Calculated properties

Task: estimate the r²SCAN+rVV10 result for Zn4AsPI2 (space group I-4).
Answer: me* 0.16 m_0